DFT results

Formula, Symmetry, System, Method, Result
Cu19Sn16, P1, (01-1) surface, the study of adsorption in BEEF-vdW (on RPBE's structures), σ_BEEF-vdW(ΔE_ads(H)) 0.08 eV
rhombohedral Ga4Ni3Li, R-3m, (0001) surface, the study of adsorption in BEEF-vdW (on RPBE's structures), σ_BEEF-vdW(ΔE_ads(H)) 0.09 eV; BEEF-vdW ensemble standard deviation of the CO adsorption energy 0.26 eV; BEEF-vdW error estimate for the adsorption energy of H relative to that of CO 0.19 eV